DFT results

Y2GaAlN4 (Cm), (010) surface, 3.5 Å film by GGA-PBEsol -> mean nearest-neighbor separation 1.898 angstrom, vertical distance between the film's topmost and bottommost nuclei 2.359 angstrom, shortest interatomic distance 1.801 angstrom
α-GaLiO2, (11-20)-oriented surface, 7.2 Å film by LDA -> mean nearest-neighbor separation 1.903 angstrom, vertical distance between the film's topmost and bottommost nuclei 5.720 angstrom, shortest interatomic distance 1.813 angstrom
AlInPAs (P3m1), (11-20)-oriented surface, 4.1 Å film by GGA-PBEsol -> mean nearest-neighbor separation 2.387 angstrom, vertical distance between the film's topmost and bottommost nuclei 2.854 angstrom, shortest interatomic distance 2.309 angstrom
aluminum indium gallium oxide Al2InGaO6 (P-3m1), (10-10)-oriented surface, 5.4 Å film by LDA -> mean nearest-neighbor separation 1.853 angstrom, vertical distance between the film's topmost and bottommost nuclei 4.720 angstrom, shortest interatomic distance 1.710 angstrom
lead cadmium sulfide PbCd2S3 (Imm2), (100)-oriented surface, 4.2 Å film by GGA-PBEsol -> mean nearest-neighbor separation 2.482 angstrom, vertical distance between the film's topmost and bottommost nuclei 2.974 angstrom, shortest interatomic distance 2.438 angstrom
W2MoTaN4 (P3m1), (11-20) surface, 4.3 Å film by GGA-PBE -> mean nearest-neighbor separation 2.078 angstrom, vertical distance between the film's topmost and bottommost nuclei 2.804 angstrom, shortest interatomic distance 2.031 angstrom
intermetallic Fe2CoNi (P4/mmm), (110)-oriented surface, 5.4 Å film by GGA-PBE -> mean nearest-neighbor separation 2.458 angstrom, vertical distance between the film's topmost and bottommost nuclei 3.654 angstrom, shortest interatomic distance 2.435 angstrom
Pb2SnSe2Te (Immm), (100)-oriented surface, 8.7 Å film by GGA-PBEsol -> mean nearest-neighbor separation 2.854 angstrom, vertical distance between the film's topmost and bottommost nuclei 6.800 angstrom, shortest interatomic distance 2.762 angstrom
vanadium nitride VN (P6_3mc), (11-20)-oriented surface, 4.5 Å film by GGA-PBEsol -> mean nearest-neighbor separation 1.842 angstrom, vertical distance between the film's topmost and bottommost nuclei 3.086 angstrom, shortest interatomic distance 1.826 angstrom
Al2PAs (P3m1), (11-20) surface, 7.9 Å film by GGA-PBEsol -> mean nearest-neighbor separation 2.361 angstrom, vertical distance between the film's topmost and bottommost nuclei 6.535 angstrom, shortest interatomic distance 2.312 angstrom
TiOBr (Pmmn), nanosheet, 1 layer by rev-vdW-DF2 -> mean nearest-neighbor separation 2.215 angstrom, thickness excluding van der Waals radii 5.161 angstrom, cell length a 3.370 angstrom, lattice parameter b 4.048 angstrom
Mo2SSe3 (C2/m), nanosheet, 1 layer by PBE+D3(BJ) -> mean nearest-neighbor separation 2.465 angstrom, thickness excluding van der Waals radii 3.402 angstrom, cell length a 3.247 angstrom, lattice parameter b 5.620 angstrom